- H-free amorphous silicon oxycarbide with 9 at.% C (Si42C10O64 model), reaction Si-C + HCl → Si-Cl + H-C of one molecule with one Si-C bond, at one 1.89 Å bond picked as typical, with the attacked Si bonded to 2 O and 2 C, and the leaving C to 4 Si at angles of 84°, 103° and 112° to the bond, at the transition state: r2SCAN+rVV10 (remark: the glass is a bond-switching model; other bonds change too) d(Si–C) between the attacked and leaving atoms 2.17 Å, Si–Cl distance (attacked atom to the molecule's Cl) 2.40 Å, distance between the attacking molecule's chlorine and the transferring hydrogen 1.72 Å, internuclear distance r from the migrating H to the leaving-group C 1.18 Å